Simulation summary

one Pd atom on free-standing monolayer 1H-MoSe2 with O in place of one Se of the upper face, at the transition state for passing through by r2SCAN+rVV10 → height above the sheet's mid-plane 1.14 Å, Bader charge of Pd 0.02 e, Hirshfeld moment of Pd 0.02 μB, net spin moment 0 μB, shortest Pd-Se distance 2.34 Å, shortest Pd-Mo distance 2.38 Å
one K atom on a free-standing h-BN sheet, one layer thick, with a 21.8° grain boundary built from 5-7 dislocation cores with B-B bonds, at the site where it settles coming from above by r2SCAN+rVV10 (remark: this method missed its lab check) → height above the sheet's mid-plane 2.73 Å
Sb single atom + 2 V_Se (adjacent, both top layer) in free-standing 1H-WSe2 monolayer, landing site for approach from below by r2SCAN+rVV10 (remark: this method missed its lab check) → height above the sheet's mid-plane -4.86 Å
one zinc atom on an unsupported 1H-phase WS2 monolayer with one sulfur vacancy on the upper side, landing site for approach from below by r2SCAN+rVV10 (remark: this method missed its lab check) → height above the sheet's mid-plane -4.40 Å
one cesium atom on an unsupported 1T-phase PtS2 monolayer with one sulfur vacancy on the upper side, at the energy maximum along the penetration reaction coordinate by r2SCAN+rVV10 → height above the sheet's mid-plane -0.04 Å, Bader charge of Cs 0.78 e, Hirshfeld moment of Cs 0.02 μB, net spin moment 1 μB, shortest Cs-Pt distance 3.10 Å, shortest Cs-S distance 3.32 Å
single Ag atom on unsupported 1H-phase MoS2 monolayer with a Mo vacancy and three of the S atoms bonded to it also missing, cut from the upper face, landing site for approach from below by r2SCAN+rVV10 (remark: this method missed its lab check) → height above the sheet's mid-plane -2.08 Å
one Ru atom on substrate-free monolayer 1H-WSe2 with one vacant W site, at the minimum-energy position by r2SCAN+rVV10 → height above the sheet's mid-plane 0.00 Å, Bader charge of Ru 0.34 e, Hirshfeld moment of Ru 0.00 μB, net spin moment 0 μB, shortest Ru-Se distance 2.42 Å, shortest Ru-W distance 3.06 Å
single Cu atom on unsupported 1H-phase WSe2 monolayer with a W vacancy and three of the Se atoms bonded to it also missing, cut from the upper face, at the site where it settles coming from above by r2SCAN+rVV10 (remark: this method missed its lab check) → height above the sheet's mid-plane -0.13 Å
Ta single atom + 2 V_Se (adjacent, both top layer) in free-standing 1H-WSe2 monolayer, at the site where it settles coming from above by r2SCAN+rVV10 (remark: this method missed its lab check) → height above the sheet's mid-plane 1.85 Å
one potassium atom on an unsupported 1H-phase MoS2 monolayer with one sulfur vacancy on the upper side, at the site where it settles coming from above by r2SCAN+rVV10 (remark: this method missed its lab check) → height above the sheet's mid-plane 3.26 Å
one Ni atom on a free-standing h-BN sheet, one layer thick, with a 21.8° grain boundary built from 5-7 dislocation cores with N-N bonds, landing site for approach from below by r2SCAN+rVV10 (remark: this method missed its lab check) → height above the sheet's mid-plane -1.77 Å
one Cr atom on free-standing monolayer 1H-WSe2 with O in place of one Se of the upper face, where it lands from below by r2SCAN+rVV10 (remark: this method missed its lab check) → height above the sheet's mid-plane -3.48 Å
single Au atom on unsupported 1H-phase WSe2 monolayer with a W vacancy and three of the Se atoms bonded to it also missing, cut from the upper face, landing site for approach from below by r2SCAN+rVV10 (remark: this method missed its lab check) → height above the sheet's mid-plane -1.99 Å